First-principles data

According to rev-vdW-DF2//PBE0-D3(BJ), the gas-phase reaction Cu(hfac)2 → Cu(hfac)(CF3) + CF3C(O)CHCO (hfac: hexafluoroacetylacetonate) (remark: the same calculation in ωB97M-V missed its lab check on main-group barriers; the saddle lies below the separated products; a bond opens before this saddle, over an unknown barrier) has an activation enthalpy at 298 K (one step) of 199.7 kJ/mol.

At the PBE0-D3(BJ)//ωB97X-D3(BJ) level, the gas-phase oxygen transfer RhCl3 + N2O → RhOCl3 + N2 (remark: the same calculation in ωB97M-V missed its lab check on activation energies; a ground state's spin is unsure) shows a Δ‡H at 298 K (singlet PES, referenced to separated reactants) of 108.5 kJ/mol.

At the PBE0-D3(BJ)//ωB97X-D3(BJ) level, the metathesis reaction NiCl2 + Si2H6 → NiHCl + SiH3SiH2Cl in the gas phase (remark: not checked against measurements; the saddle lies below the separated products) shows an activation enthalpy at 298 K relative to the separated reactants on the triplet surface of 23.6 kJ/mol.

According to ωB97M-V//ωB97X-D3(BJ), gas-phase abstraction from Zn(C2H5)2 by atomic hydrogen to form Zn(CH3CH)(C2H5) and H2 (remark: this method missed its lab check on activation energies) has a Δ‡H at 298 K (doublet PES, referenced to separated reactants) of 20.7 kJ/mol.

At the PW6B95-D3(BJ)//ωB97X-D3(BJ) (ωB97X-V for some structures) level, gas-phase protolytic ligand exchange between WCl6 and CH3CH(CH3)OH forming W(CH3CH(CH3)O)Cl5 and HCl (remark: the same calculation in ωB97M-V missed its lab check on activation energies) shows a Δ‡H at 298 K (singlet PES, referenced to separated reactants) of 63.2 kJ/mol.

According to CCSD(T)//PBE0-D3(BJ), the gas-phase reaction Ti(NMe2)3(OiPr) → Ti(NMe2)3(OH) + propene (remark: not checked against measurements) has an enthalpy of activation at 298 K (one step) of 268.1 kJ/mol.

According to r2SCAN-D4//ωB97X-D3(BJ), the gas-phase oxidative addition Pt(acac)2 + HCl → PtH(acac)2Cl (acac: acetylacetonate) (remark: the same calculation in ωB97M-V missed its lab check on activation energies; a far lower saddle may exist) has a Δ‡H at 298 K (singlet PES, referenced to separated reactants) of 238.6 kJ/mol.

According to PW6B95-D3(BJ)//ωB97X-D3(BJ), the gas-phase silylation Ni(CH2CHCH2)Cp + SiH4 → Ni(CH2CHCH2)(SiH3) + CpH (remark: not checked against measurements; the saddle lies below the separated products; part of the path wasn't followed, so the barrier may be higher) has a Δ‡H at 298 K (singlet PES, referenced to separated reactants) of 112.7 kJ/mol.

At the ωB97M(2)//PBE0-D3(BJ) level, the gas-phase reaction InMe2(NMe2) → InHMe2 + MeN=CH2 (remark: not checked against measurements) shows an enthalpy of activation at 298 K (one step) of 144.9 kJ/mol.

At the ωB97M(2)//PBE0-D3(BJ) level, the gas-phase reaction Ru(CH2CHCH2)2(cod) → Ru(cod) + CH2CHCH2CH2CHCH2 (cod: 1,5-cyclooctadiene) (remark: the same calculation in ωB97M-V missed its lab check on main-group barriers; the saddle lies below the separated products) shows an activation enthalpy at 298 K (one step) of 249.3 kJ/mol.

At the r2SCAN-D4//ωB97X-D3(BJ) level, the gas-phase reaction Si(CH3)3(N(CH3)2) + Si(O)(OSiH3)3 → Si(CH2)(CH3)2(N(CH3)2) + Si(OH)(OSiH3)3 (second reactant: a molecular model of a non-bridging oxygen, which is an Si-O radical; surface modeled: silica) (remark: not checked against measurements) shows a Δ‡H at 298 K (doublet PES, referenced to separated reactants) of -48.3 kJ/mol.

According to ωB97M-V//ωB97X-D3(BJ), the metathesis reaction BBr3 + SiH2Cl2 → BBr2Cl + SiH2BrCl in the gas phase (remark: not checked against measurements) has a Δ‡H at 298 K (singlet PES, referenced to separated reactants) of 104.5 kJ/mol.

At the r2SCAN-D4//ωB97X-D3(BJ) level, the gas-phase silylation MoH2Cp2 + Si2H6 → MoH(SiH3)Cp2 + SiH4 (remark: not checked against measurements; a lower saddle may exist) shows a Δ‡H at 298 K (singlet PES, referenced to separated reactants) of 160.0 kJ/mol.

At the PW6B95-D3(BJ)//ωB97X-D3(BJ) level, the gas-phase insertion GeCl4 + SiCl2 → GeCl3SiCl3 (remark: the same calculation in ωB97M-V missed its lab check on activation energies) shows a Δ‡H at 298 K (singlet PES, referenced to separated reactants) of 25.2 kJ/mol.

According to CCSD(T)//PBE0-D3(BJ), the gas-phase reaction ZrCp(NMe2)3 + H2O → ZrCp(NMe2)2(OH) + HNMe2 (remark: not checked against measurements; the reactants first form a complex; the barrier from the reactants' complex may be much higher) has a single-step enthalpy barrier at 298 K from separated reactants of -9.7 kJ/mol.

According to PBE0-D3(BJ)//ωB97X-D3(BJ), the gas-phase ligand exchange MoO2Cl2 + SiH2I2 → MoO2ClI + SiH2ClI (remark: not checked against measurements) has a Δ‡H at 298 K (singlet PES, referenced to separated reactants) of 82.1 kJ/mol.

According to PW6B95-D3(BJ)//ωB97X-D3(BJ), the gas-phase abstraction AlCl3 + SiCl3 → AlCl2 + SiCl4 (remark: the same calculation in ωB97M-V missed its lab check on activation energies) has a Δ‡H at 298 K (doublet PES, referenced to separated reactants) of 29.6 kJ/mol.

At the ωB97M-V//ωB97X-D3(BJ) level, the gas-phase abstraction TiI4 + H → TiI3 + HI (remark: this method missed its lab check on activation energies) shows a Δ‡H at 298 K (doublet PES, referenced to separated reactants) of 2.8 kJ/mol.

According to ωB97M-V//ωB97X-D3(BJ), the gas-phase reaction Al(CH3CH(CH3)O)(CH3)2 + SiH(NH2)3 → AlH(CH3)2 + Si(NH2)3(OCH(CH3)2) (second reactant: a molecular model of a hydride on nitride; surface modeled: silicon nitride) (remark: not checked against measurements; the saddle lies below the separated products) has a Δ‡H at 298 K (singlet PES, referenced to separated reactants) of -11.3 kJ/mol.

According to optB88-vdW//ωB97M-V, the gas-phase reaction Sc(acac)3 → Sc(CH3C(O)CHC(CH2)O)(acac) + Hacac (Hacac: acetylacetone (enol), acac: acetylacetonate) (remark: the same calculation in ωB97M-V missed its lab check on main-group barriers; the saddle lies below the separated products) has an activation enthalpy at 298 K (one step) of 163.4 kJ/mol.

According to optB88-vdW//PBE0-D3(BJ), the gas-phase reaction Pt(CH3)2(cod) → Pt(cyclo[CH2CH2CHCHCH2CHCHCH])(CH3) + CH4 (cod: 1,5-cyclooctadiene) (remark: the same calculation in ωB97M-V missed its lab check on main-group barriers; a bond opens before this saddle, over an unknown barrier) has an activation enthalpy at 298 K (one step) of 217.5 kJ/mol.

At the CCSD(T)//ωB97M-V level, the gas-phase reaction BH2(NMe2) → BH3 + MeN=CH2 (remark: not checked against measurements; the saddle lies below the separated products) shows an enthalpy of activation at 298 K (one step) of 234.7 kJ/mol.

According to r2SCAN-D4//PBE0-D3(BJ), the gas-phase reaction PH2(OEt) → PH + EtOH (remark: not checked against measurements; the products need a change of spin) has an enthalpy of activation at 298 K (one step) of 254.2 kJ/mol.

At the CCSD(T)//PBE0-D3(BJ) level, the gas-phase reaction SnMe3(NHEt) → SnMe3(NH2) + C2H4 (remark: not checked against measurements) shows an enthalpy of activation at 298 K (one step) of 257.0 kJ/mol.

At the PBE0-D3(BJ) level, the gas-phase reaction B(NiPr2)3 → B(NHiPr)(NiPr2)2 + propene (remark: not checked against measurements) shows an enthalpy of activation at 298 K (one step) of 284.9 kJ/mol and a one-step activation entropy at 298 K and 1 bar of 13 J/(mol K).

According to optB88-vdW//PBE0-D3(BJ), the gas-phase reaction CH3C(CH2)OH → CH3CCH + H2O (remark: the same calculation in ωB97M-V missed its lab check on main-group barriers) has an activation enthalpy at 298 K (one step) of 309.9 kJ/mol.

According to r2SCAN-D4//ωB97X-D3(BJ), the formation of MoO(CH3O)(OH)Br2 from MoO2Br2 and CH3OH via gas-phase addition (remark: not checked against measurements) has a Δ‡H at 298 K (singlet PES, referenced to separated reactants) of 46.9 kJ/mol.

According to r2SCAN-D4//ωB97X-D3(BJ), the gas-phase reaction MoF6 + cyclo[NHSiH2NHSiH2] → Mo(cyclo[NSiH2NHSiH2])F5 + HF (second reactant: a molecular model of a silazane ring of two Si; surface modeled: silicon nitride) (remark: not checked against measurements; a structure keeps a stray imaginary mode) has a Δ‡H at 298 K (singlet PES, referenced to separated reactants) of 53.9 kJ/mol.

According to PBE0-D3(BJ)//ωB97X-D3(BJ), the gas-phase abstraction GeH4 + H → GeH3 + H2 (remark: the same calculation in ωB97M-V missed its lab check on activation energies) has a Δ‡H at 298 K (doublet PES, referenced to separated reactants) of -2.0 kJ/mol.

According to r2SCAN-D4//PBE0-D3(BJ), the gas-phase reaction vtms → Si(CH2)(CH3)(CHCH2) + CH4 (vtms: vinyltrimethylsilane, SiC5H12) (remark: the same calculation in ωB97M-V missed its lab check on main-group barriers) has an activation enthalpy at 298 K (one step) of 350.0 kJ/mol.

According to PBE0-D3(BJ), the gas-phase reaction V(NiPr2)4 → V(NHiPr)(NiPr2)3 + propene (remark: not checked against measurements) has an enthalpy of activation at 298 K (one step) of 285.6 kJ/mol and a one-step activation entropy at 298 K and 1 bar of -4 J/(mol K).

According to ωB97M-V//ωB97X-D3(BJ), the formation of VH(SiH3O)Cl3 from VOCl3 and SiH4 via gas-phase addition (remark: not checked against measurements) has a Δ‡H at 298 K (singlet PES, referenced to separated reactants) of 105.9 kJ/mol.